Within r2SCAN+rVV10, C22H28Cd2Cl2N4O6 (P-1) is found to have an elastic constant (C44) of 4.7 GPa, an elastic constant (C55) of 8.8 GPa, an elastic constant (C66) of 2.7 GPa, an elastic constant (C14) of 2.2 GPa, an elastic constant (C15) of -1.6 GPa and an elastic constant (C16) of -1.3 GPa. Within DFT (r2SCAN), CaBiTaO5 (Pbca) is found to have an electrons per atom (filled shells, O 2p) of 5.0 and a band centre from the valence band top (filled shells, O 2p) of -2.23 eV. Within r2SCAN+U+rVV10, CsErMnCl6 (P312) is found to have an effective density of valence states at 300 K of 7.8e+20 per cm³, a distance to the next valence band of its spin of 0.00 eV and a distance to the valence top of the other spin of 1.05 eV. Na2Ca3PaS6 (C2/m) was studied in r2SCAN shifted to the HSE06 gap, where its computed onset above band gap equals 0.15 eV, its onset of direct absorption at 10 per μm equals 4.77 eV, its direct absorption at 589 nm equals 0.00 per μm and its efficiency of an ideal solar cell 0.5 μm thick by direct absorption equals 10.2 %.